Simulation summary

mBJ predicts that a neutral As-on-Al antisite (site 1 of 3) in GaAl5As6 [P-4m2] (48-atom cell) has a calculated largest eigenvalue gap in the neighborhood of the Fermi level of 0.545 eV and a calculated gap between the highest occupied and lowest unoccupied levels of 0.204 eV.
r2SCANh gives the Ir<sub>Al</sub> defect in ZnAl<sub>2</sub>O<sub>4</sub> spinel [Fd-3m, cubic] (1 of 8 replaced) a calculated largest eigenvalue gap in the neighborhood of the Fermi level of 3.579 eV and a calculated gap between the highest occupied and lowest unoccupied levels of 3.579 eV.
HSE06 gives Cl substituting for F in NaLi2MoF6 [R-3] (1 in 24) a calculated largest eigenvalue gap in the neighborhood of the Fermi level of 4.348 eV, a calculated gap between the highest occupied and lowest unoccupied levels of 4.348 eV, a total spin moment m<sub>s</sub> of the cell of 12 μ_B and a maximum site-projected spin moment of 1.998 μ_B.
LDA gives Cl substituting for O (site 2 of 3) in KInGe2O6 [C2/c] (1 in 24) a calculated largest eigenvalue gap in the neighborhood of the Fermi level of 2.172 eV and a calculated gap between the highest occupied and lowest unoccupied levels of 0.000 eV.